DFT results

- LaGa<sub>2</sub>Ge<sub>2</sub> (space group P-3m1, #164), (11-20) face, t<sub>film</sub> = 4.4 Å: DFT (PBEsol) (remark: doubtful) density of states within about 0.2 eV of the Fermi level 0.367 states/eV per atom
- BaLaAu<sub>4</sub> (space group I-4m2, #119), (100) face, t<sub>film</sub> = 6.3 Å: r2SCAN meta-GGA (remark: doubtful) density of states within about 0.2 eV of the Fermi level 0.502 states/eV per atom